DFT results

anatase (titanium dioxide), Al dopant on a Ti site (Al_Ti), total magnetic moment 1 μB for q = 0 and 0 μB for q = -1 by HISS (remark: the same atoms are lower as another defect; the carrier changes its orbital on the way; the host also self-traps holes; such barriers missed their lab check, and real ones can be far lower) → Marcus capture barrier (hole capture at charge -1) 0.01 eV